Calculated properties

Q: What does r2SCAN+rVV10 give for Cu2SbTe2 (No. 194)?
A: The free-carrier plasma frequency is 3.89 eV, the rms electron group velocity at E_F is 5.46 ×10⁵ m/s, the ρ·λ is 18.9 ×10⁻¹⁶ Ω m², the minimum plasma energy ħω_p is 3.83 eV, the maximum plasma energy ħω_p is 4.02 eV and the product of bulk resistivity and mean free path (ρ_0λ) along the optimal axis is 18.2 ×10⁻¹⁶ Ω m².

Q: What does DFT (r2SCAN) give for Ba2Pt3Zn5 (No. 72)?
A: The free-carrier plasma frequency is 3.24 eV, the rms electron group velocity at E_F is 4.66 ×10⁵ m/s, the ρ·λ is 23.8 ×10⁻¹⁶ Ω m², the minimum plasma energy ħω_p is 2.88 eV, the maximum plasma energy ħω_p is 3.48 eV and the product of bulk resistivity and mean free path (ρ_0λ) along the optimal axis is 20.4 ×10⁻¹⁶ Ω m².

Q: What does DFT (r2SCAN) give for MgRh4Ga3 (No. 166)?
A: The free-carrier plasma frequency is 4.67 eV, the rms electron group velocity at E_F is 7.59 ×10⁵ m/s, the ρ·λ is 20.7 ×10⁻¹⁶ Ω m², the minimum plasma energy ħω_p is 4.53 eV, the maximum plasma energy ħω_p is 4.75 eV and the product of bulk resistivity and mean free path (ρ_0λ) along the optimal axis is 20.5 ×10⁻¹⁶ Ω m².

Task: estimate the r2SCAN+rVV10 result for rock-salt ErBi.
Answer: free-carrier plasma frequency 2.39 eV, rms electron group velocity at E_F 7.57 ×10⁵ m/s and ρ·λ 66.8 ×10⁻¹⁶ Ω m²

Task: estimate the DFT (r2SCAN) result for NbFeNi2 (No. 139).
Answer: free-carrier plasma frequency 4.50 eV, rms electron group velocity at E_F 3.96 ×10⁵ m/s, ρ·λ 10.7 ×10⁻¹⁶ Ω m², minimum plasma energy ħω_p 3.91 eV, maximum plasma energy ħω_p 4.78 eV and product of bulk resistivity and mean free path (ρ_0λ) along the optimal axis 9.68 ×10⁻¹⁶ Ω m²

Task: estimate the DFT (r2SCAN) result for La2NiRu (No. 11).
Answer: free-carrier plasma frequency 2.35 eV, rms electron group velocity at E_F 3.63 ×10⁵ m/s, ρ·λ 34.6 ×10⁻¹⁶ Ω m², minimum plasma energy ħω_p 1.70 eV, maximum plasma energy ħω_p 3.05 eV and product of bulk resistivity and mean free path (ρ_0λ) along the optimal axis 22.0 ×10⁻¹⁶ Ω m²

Task: estimate the DFT (r2SCAN) result for LaScPd3 (No. 14).
Answer: free-carrier plasma frequency 1.91 eV, rms electron group velocity at E_F 2.35 ×10⁵ m/s, ρ·λ 34.9 ×10⁻¹⁶ Ω m², minimum plasma energy ħω_p 1.64 eV, maximum plasma energy ħω_p 2.20 eV and product of bulk resistivity and mean free path (ρ_0λ) along the optimal axis 28.7 ×10⁻¹⁶ Ω m²

Task: estimate the DFT (r2SCAN) result for Mn5Ga3 (No. 65).
Answer: free-carrier plasma frequency 2.70 eV, rms electron group velocity at E_F 2.59 ×10⁵ m/s, ρ·λ 19.1 ×10⁻¹⁶ Ω m², minimum plasma energy ħω_p 2.29 eV, maximum plasma energy ħω_p 3.31 eV and product of bulk resistivity and mean free path (ρ_0λ) along the optimal axis 13.2 ×10⁻¹⁶ Ω m²